Computed values

- Co3Pt3Ni2 [Fmmm]: HSEsol (remark: doubtful: the cell and its end members may not have kept one structure) alloy formation enthalpy from the Pm-3m parent compounds Co3Ni and Pt3Ni -222.6 meV/atom